First-principles data

| crystal | symmetry | method | volume [Å^3/atom] |
|---|---|---|---|
| K2CaMg5Sn4Sb6O30 | P3, #143 | r2SCAN+rVV10 | 12 |
| W7Ni8Pd9 | Pmmm, #47 | DFT-r2SCAN | 14 |